r²SCAN predicts that Na₃Mn₂CrSe₆ (space group C2/m, No. 12) has a states at the Fermi level per eV per atom of its element (Mn 3d) of 0.44, a states at the Fermi level per eV per atom of its element (Cr 3d) of 0.14 and a states at the Fermi level per eV per atom of its element (Se 4p) of 0.43.
r2SCAN+rVV10 predicts that CdC₅ONH₅Cl₂ (space group C2/c, No. 15) has a distance to the next valence band of 0.39 eV.
r²SCAN gives Y₅CuAg₄ (space group P4/mmm, No. 123) a nearest neighbours (Y–Cu) of 3.04 Å and a nearest neighbours (Y–Ag) of 3.13 Å.
r²SCAN predicts that PdPt4 (space group Immm) has a log moment slope with log volume of 9.21 and a hydrostatic bulk modulus of 247 GPa.